DFT results

Crystal	Case	Method	d_TS(I-H), breaking bond [Å]	Imaginary frequency of the transition state (magnitude, rigid slab) [cm-1]	Q_ads^TS (Bader, net) [e]	E_ZPE(TS) − E_ZPE(IS) [eV]
the reaction HI* → H* + I* on Si-terminated Mo3Si(110) precovered with 6.7 I per nm²	1.35 nm² cell	rev-vdW-DF2	2.44	559	-0.80	-0.03